Calculated properties

Ba4Ta2O9 (space group P63/m) was studied in HSEsol, where its calculated widest gap near the Fermi level equals 5.645 eV and its calculated gap between filled and empty levels equals 5.645 eV. Palladium at the platinum position (next to 9 Cu and 3 Pt) in PtCu intermetallic (space group Pmc21) (substitution level 1/12) was studied in PET-OMAD-S (machine-learned potential), where its substitution energy equals 0.03 eV. Within rVV10, antimony at the niobium position (site 2 of 3) in Nb3WSeTe7 (space group Cm) (substitution level 1/9) is found to have a density of states within about 0.4 eV of the Fermi level of 0.639 states/eV per atom. Within r²SCAN+D3(BJ)-ATM, Bi substituting for Si in Cu2ZnSiS4 (space group Pc) (1 in 4) is found to have a net spin moment of the cell of 1 μB and a largest spin moment on one atom of 0.123 μB. Within PET-OMat-S (machine-learned potential), Ta4GeSi (space group P4/mcc) is found to have a shear modulus (Hill average) of 106.4 GPa, a Young's modulus (Hill average) of 271.9 GPa, an elastic constant C11 of 319.7 GPa, an elastic constant C12 of 163.6 GPa, an elastic constant C13 of 131.1 GPa and an elastic constant C33 of 346.2 GPa. La3HfBi5 intermetallic (space group P63/mcm) was studied in OFR2, where its density of states within about 0.4 eV of the Fermi level equals 0.317 states/eV per atom. Experimentally, ZnGeP2 (tetragonal, I-42d) has a Debye temperature of 428 K (single crystal). Within HSE06, ZnGeP2 (space group C2) is found to have an elastic Debye temperature of 437.8 K. Ba4LiAg3Cu4As8 (space group I-42m) was studied in HSE06, where its volume equals 21.4 Å³/atom. A (11-20)-oriented surface of Ir3Zn intermetallic (space group P-6m2) (6.8 Å thin film) was studied in PBEsol, where its surface energy equals 2.84 J/m2. Within r2SCAN, Ag2BiInS4 (silver bismuth indium sulfide) (space group Pmn21) is found to have a lattice constant a of 9.198 Å, a lattice constant b of 6.853 Å and a lattice constant c of 6.530 Å. A neutral Nb vacancy in NbMo6 (space group R-3) (35-atom cell) was studied in r²SCAN+D3(BJ)-ATM, where its density of states within about 0.4 eV of the Fermi level equals 0.592 states/eV per atom. V2TaNb2C5 (space group C2/m) was studied in PBEsol, where its volume equals 10.2 Å³/atom. Within PBEsol+DMFT, Ti6CoS2 (titanium cobalt sulfide) (space group P31m) is found to have a largest lasting moment of a d shell in the paramagnet of 0.156 μB and a largest instantaneous moment of a d shell of 1.630 μB. Tin at the aluminum position (next to 8 Al and 4 Ti) in TiTaAl4 intermetallic (space group I-4m2) (substitution level 1/16) was studied in r²SCAN+SOC, where its density of states within about 0.4 eV of the Fermi level equals 0.472 states/eV per atom. Within HSE06+D3(BJ), a sheet of Ni5AsTe2 (space group I4/mmm) (2 layers) is found to have a calculated band gap of 0.00 eV. Within HSE06, Be2SnSiSb2As2 (space group P1) is found to have a hole mass (harmonic mean over directions) of 0.181 m_e and an energy of mixing from Be2SnSiAs4 and Be2SnSiSb4 in the I-4 structure of 18.94 meV/atom. A neutral As vacancy in Cs2Sr2AsBi (space group P4mm) (24-atom cell) was studied in HSE06, where its mean outward shift of the defect site's first shell of neighbours equals 0.020 Å and its largest shift of a host atom equals 0.269 Å. Arsenic at the oxygen position (site 2 of 3) in Y4S3O4 (space group Amm2) (substitution level 1/12) was studied in CAM-B3LYP, where its calculated gap between filled and empty levels equals 3.551 eV, its net spin moment of the cell equals 1 μB and its largest spin moment on one atom equals 0.486 μB. The (100) surface of CdSn4Se5 (space group I4/m) (18.6 Å film) was studied in PBEsol, where its surface energy equals 0.38 J/m2. CdAt3 (space group C2) was studied in HSE06, where its calculated widest gap near the Fermi level equals 2.325 eV and its calculated gap between filled and empty levels equals 2.325 eV. Within r²SCAN+D3(BJ), a two-dimensional (2D) nanosheet of ZnPS3 (space group R-3) (2 ML) is found to have an electron affinity of 3.68 eV. Within r2SCAN, a (100)-oriented surface of HfCo2Al5 intermetallic (space group I4/mmm) (7.9 Å thin film) is found to have a density of states within about 0.2 eV of the Fermi level of 0.683 states/eV per atom. A (110)-oriented surface of MnPdGa2 intermetallic (space group P4/mmm) (7.9 Å thin film) was studied in HSE06 (remark: doubtful), where its work function equals 4.61 eV. Iridium at the indium position in InVO4-III (substitution level 1/6) was studied in r²SCAN+rVV10, where its substitution energy equals 3.24 eV.